First-principles data

- titanium(III) chloride (P-1): r2SCAN+U+rVV10 second-order elastic constant C24 0.0 GPa, second-order elastic constant C25 -1.5 GPa, second-order elastic constant C26 -0.2 GPa, second-order elastic constant C34 0.1 GPa, second-order elastic constant C35 0.2 GPa, second-order elastic constant C36 -0.1 GPa
- CaSc2Zr3N6 (C2/m): DFT-r2SCAN second-order elastic constant C44 169 GPa, second-order elastic constant C55 161 GPa, second-order elastic constant C66 157 GPa, second-order elastic constant C15 9.6 GPa, second-order elastic constant C25 -1.4 GPa, second-order elastic constant C35 4.9 GPa